Simulation summary

[DFT-r2SCAN] YSc2(100) surface (C2/m), outermost layer Y, subsurface Sc: surface energy = 1.20 J/m2
[DFT-r2SCAN] WMo(001) surface (P4/nmm), outermost layer half a plane of Mo, subsurface WMo: surface energy = 3.50 J/m2
[DFT-r2SCAN] Rh2CoSn (I4/mmm), (001) surface, ending in half a plane of CoSn over 2 Rh: surface energy = 2.03 J/m2
[DFT-r2SCAN] Ca2MgMoO6(10-1) surface (P21/c), outermost layer O, subsurface O and O: surface energy = 1.36 J/m2
[DFT-r2SCAN] glaserite K3Na(SO4)2(11-20) surface, outermost layer 2 O, subsurface K3NaS2O4: surface energy = 0.38 J/m2
[DFT-r2SCAN] SrRh2B2(010) surface (Fddd), outermost layer B, subsurface SrRh2: surface energy = 1.63 J/m2
[DFT-r2SCAN] Mg4VN4(010) surface (P-1), outermost layer Mg, subsurface Mg and 2 N: surface energy = 1.04 J/m2
[DFT-r2SCAN] Mg2Rh(101) surface (I4/mmm), outermost layer Mg, subsurface Rh: surface energy = 1.55 J/m2